Simulation summary

Compound & Symmetry & Case & Functional & Remark & Result \\
\hline
NiAgS2 & P63/mmc, hexagonal & +2.25% isotropic strain within the (0001) plane & MS2 & - & density of states within about 0.2 eV of the Fermi level 0.669 states/eV per atom \\
AlV2N & P63/mmc, hexagonal & - & HSE & - & density of states within about 0.2 eV of the Fermi level 0.428 states/eV per atom \\
CaIrO3 (calcium iridate) & P6322, hexagonal & - & LDA & - & density of states within about 0.2 eV of the Fermi level 0.533 states/eV per atom \\
AlAuTi & P63/mmc, hexagonal & - & MS-PBEl & - & density of states within about 0.2 eV of the Fermi level 0.855 states/eV per atom \\
V2Ti2Si2C & Cm, monoclinic & at 12 GPa & GGA-PBEsol & - & density of states within about 0.2 eV of the Fermi level 0.629 states/eV per atom \\
VClBr3 & Pmn21, orthorhombic & at 1.5 GPa & r2SCAN+D3(BJ) & doubtful: the run may have ended in a false, metastable or unconverged electronic or spin state & density of states within about 0.2 eV of the Fermi level 0.850 states/eV per atom; largest spin moment on one atom 1.132 μB \\
Sn4La5 & C2/m, monoclinic & - & r²SCAN & - & density of states within about 0.2 eV of the Fermi level 0.647 states/eV per atom \\
Ni5Co & P-62m, hexagonal & - & GGA-PBEsol & - & density of states within about 0.2 eV of the Fermi level 1.492 states/eV per atom; spin polarisation near the Fermi level -79.23 %; shear modulus (Hill average) 95.54 GPa; Young's modulus (Hill average) 252.1 GPa; elastic constant C11 383.4 GPa; elastic constant C12 171.1 GPa \\
CdCu2Sc3 & P4/mmm, tetragonal & - & LDA & - & density of states within about 0.2 eV of the Fermi level 0.785 states/eV per atom \\
Ta5C3P2 & R-3m & +3% uniaxial strain along [0001] & r²SCAN & - & density of states within about 0.2 eV of the Fermi level 0.253 states/eV per atom; energy relative to the unstrained cell 11.49 meV/atom; uniaxial stress, positive in tension 9.658 GPa \\
CoRu3NbTi3 & P4mm, tetragonal & - & GGA-PBEsol & - & density of states within about 0.2 eV of the Fermi level 0.547 states/eV per atom; spin polarisation near the Fermi level 17.80 %; shear modulus (Hill average) 89.41 GPa; Young's modulus (Hill average) 236.5 GPa; elastic constant C11 369.5 GPa; elastic constant C12 127.4 GPa \\
RuFe8 & I4/mmm & - & r²SCAN & - & density of states within about 0.2 eV of the Fermi level 1.074 states/eV per atom; spin polarisation near the Fermi level -39.14 %; largest spin moment on one atom 2.651 μB \\
Cu5Hg & Amm2, orthorhombic & - & GGA-PBEsol & - & density of states within about 0.2 eV of the Fermi level 0.283 states/eV per atom; energy relative to the P-62m structure 33.14 meV/atom \\
GaNiSc2O6 & R3, rhombohedral & - & GGA-PBEsol & - & density of states within about 0.2 eV of the Fermi level 0.333 states/eV per atom; spin polarisation near the Fermi level 99.95 %; largest spin moment on one atom 0.732 μB \\
Sn4RhIr & P4/mmm, tetragonal & - & r²SCAN & - & density of states within about 0.2 eV of the Fermi level 0.372 states/eV per atom \\
Sn2HgSeTe2 & Imm2 & - & TASK & - & density of states within about 0.2 eV of the Fermi level 0.334 states/eV per atom \\
AlMo2Ti3 & P4/mmm, tetragonal & at 8 GPa & HSE & - & density of states within about 0.2 eV of the Fermi level 0.658 states/eV per atom \\
Ti2O (dititanium oxide) & P42/mnm, tetragonal & - & HSE & - & density of states within about 0.2 eV of the Fermi level 0.424 states/eV per atom \\
AlPdSr & P-62m, hexagonal & with the lattice vectors of SrPdIn & AM05 & - & density of states within about 0.2 eV of the Fermi level 0.587 states/eV per atom \\
Sn2GaLu & P4/nmm, tetragonal & - & GGA-PBEsol & - & density of states within about 0.2 eV of the Fermi level 0.414 states/eV per atom; shear modulus (Hill average) 24.48 GPa; Young's modulus (Hill average) 65.56 GPa; elastic constant C11 90.38 GPa; elastic constant C12 63.78 GPa; elastic constant C13 48.85 GPa \\
Ga4NiCo2Ir & R-3m, rhombohedral & - & r²SCAN & - & density of states within about 0.2 eV of the Fermi level 0.245 states/eV per atom; spin polarisation near the Fermi level 11.74 %; shear modulus (Hill average) 77.55 GPa; Young's modulus (Hill average) 203.8 GPa; elastic constant C11 297.5 GPa; elastic constant C12 129.2 GPa \\
VFe5Cu2 & I4/mmm & - & GGA-PBEsol & doubtful & density of states within about 0.2 eV of the Fermi level 1.000 states/eV per atom; spin polarisation near the Fermi level -36.92 %; largest spin moment on one atom 2.263 μB \\
Ni3P2 & P-4m2, tetragonal & +3% strain applied along the [100] axis & TM & - & density of states within about 0.2 eV of the Fermi level 0.760 states/eV per atom \\
Ru2Co3PtAl2 & Pmmm & - & HSE & doubtful: it relaxed to a cell whose proportions differ from the given one's by over 8% & density of states within about 0.2 eV of the Fermi level 0.353 states/eV per atom \\
AlB4Sb3As2 & R3m, rhombohedral & - & GGA-PBEsol & - & density of states within about 0.2 eV of the Fermi level 0.290 states/eV per atom \\
WAlGe & I4mm & - & GGA-PBEsol & - & density of states within about 0.2 eV of the Fermi level 0.468 states/eV per atom; mean Fermi velocity 3.748 10⁵ m/s \\
HfScN & P-6m2, hexagonal & at 7.5 GPa & LAK & - & density of states within about 0.2 eV of the Fermi level 0.328 states/eV per atom \\
ordered Sn0.5Ge0.5GaP2 & Fmm2, orthorhombic & - & LDA & - & density of states within about 0.2 eV of the Fermi level 0.261 states/eV per atom \\
GaZn3Sr & I4mm, tetragonal & - & r²SCAN & - & density of states within about 0.2 eV of the Fermi level 0.420 states/eV per atom \\
Ag6HgGa & P4/mmm & - & r²SCAN & - & density of states within about 0.2 eV of the Fermi level 0.304 states/eV per atom \\
NbGe2 & I4/mmm & -0.75% biaxial strain in the (001) plane & r2SCAN+D3(BJ)-ATM+SOC & - & density of states within about 0.2 eV of the Fermi level 0.283 states/eV per atom; mean Fermi velocity 7.428 10⁵ m/s; energy relative to the unstrained cell 2.058 meV/atom; mean in-plane stress, positive in tension -2.697 GPa \\
Pt3HgMgSi & R3m, rhombohedral & - & r2SCAN+D3(BJ) & - & density of states within about 0.2 eV of the Fermi level 0.172 states/eV per atom \\